Calculated properties

With r2SCAN+rVV10, we obtain for one Ar atom in amorphous TiSi2O6 (at one cell's bottleneck, in a ring of 3 Ti, 3 Si and 6 O atoms, centred 2.11 Å from the nearest atom of the undisturbed glass, closest contact Ar to O 2.64 Å) (remark: a learned potential made the glass) a length of the hop over the barrier of 6.4 Å, a largest net move of an atom of the glass in the hop over the barrier of 0.2 Å, a barrier of that single hop from its shallower side (at coarser settings) of 1.49 eV and a barrier of that single hop from its deeper side (at coarser settings) of 1.72 eV.

With r2SCAN+rVV10, we obtain for one Kr atom in amorphous Al3O3N (at one cell's bottleneck, in a ring of 5 Al, 2 N and 3 O atoms, centred 1.84 Å from the nearest atom of the undisturbed glass, closest contact Kr to N 2.47 Å) (remark: a learned potential made the glass; bonds of the glass change; a lower path may be missing) a length of the hop over the barrier of 3.3 Å, a largest net move of an atom of the glass in the hop over the barrier of 0.9 Å, a barrier of that single hop from its shallower side (at coarser settings) of 1.14 eV and a barrier of that single hop from its deeper side (at coarser settings) of 1.95 eV.

With r2SCAN+rVV10, we obtain for one Kr atom in amorphous GeS2 (at one cell's bottleneck, centred 1.85 Å from the nearest atom of the undisturbed glass, closest contact Kr to S 3.29 Å) (remark: a learned potential made the glass) a length of the hop over the barrier of 6.3 Å, a largest net move of an atom of the glass in the hop over the barrier of 0.7 Å, a barrier of that single hop from its shallower side (at coarser settings) of 0.56 eV and a barrier of that single hop from its deeper side (at coarser settings) of 0.74 eV.

With r2SCAN+rVV10, we obtain for one N2 molecule in a-Sc2O3 (at one cell's bottleneck, in a ring of 5 Sc and 5 O atoms, centred 1.62 Å from the nearest atom of the undisturbed glass, closest contact N to O 2.15 Å) (remark: a learned potential made the glass; bonds of the glass change; for the intact gas, which may also react with the glass; the gas is partly an ion, which semilocal DFT favours; a lower path may be missing) a length of the hop over the barrier of 1.3 Å, a largest net move of an atom of the glass in the hop over the barrier of 1.6 Å, a barrier of that single hop from its shallower side (at coarser settings) of 0.06 eV and a barrier of that single hop from its deeper side (at coarser settings) of 0.62 eV.

Calculations on one Kr atom in amorphous Ga2O3 (at one cell's bottleneck, in a ring of 5 Ga and 5 O atoms, centred 1.58 Å from the nearest atom of the undisturbed glass, closest contact Kr to Ga 2.58 Å) with r2SCAN+rVV10 (remark: a learned potential made the glass; bonds of the glass change; a lower path may be missing) yield a length of the hop over the barrier of 2.5 Å, a largest net move of an atom of the glass in the hop over the barrier of 1.0 Å, a barrier of that single hop from its shallower side (at coarser settings) of 0.29 eV and a barrier of that single hop from its deeper side (at coarser settings) of 1.41 eV.

Calculations on one Ne atom in amorphous MgAl2O4 (at one cell's bottleneck, in a ring of 4 Al, 1 Mg and 5 O atoms, centred 1.38 Å from the nearest atom of the undisturbed glass, closest contact Ne to O 2.18 Å) with r2SCAN+rVV10 (remark: a learned potential made the glass; bonds of the glass change) yield a length of the hop over the barrier of 3.8 Å, a largest net move of an atom of the glass in the hop over the barrier of 0.8 Å, a barrier of that single hop from its shallower side (at coarser settings) of 0.68 eV and a barrier of that single hop from its deeper side (at coarser settings) of 2.17 eV.

Calculations on one He atom in Si40O70 model of amorphous SiOₓ with x = 1.75 (at one cell's bottleneck, in a ring of 8 Si and 8 O atoms, centred 2.39 Å from the nearest atom of the undisturbed glass, closest contact He to O 2.48 Å) with r2SCAN+rVV10 (remark: the glass is a bond-switching model) yield a length of the hop over the barrier of 5.9 Å, a largest net move of an atom of the glass in the hop over the barrier of 0.0 Å, a barrier of that single hop from its shallower side (at coarser settings) of 0.11 eV and a barrier of that single hop from its deeper side (at coarser settings) of 0.11 eV.